compound & symmetry & case & method & calculated largest eigenvalue gap in the neighborhood of the Fermi level [eV] & calculated energy separation between the highest filled and lowest empty states [eV] \\
\hline
Ga5In3P5As3 & Pmm2 & neutral vacancy on the P sublattice (site 1 of 5), 32-atom cell & HSE06 & 0.366 & 0.000 \\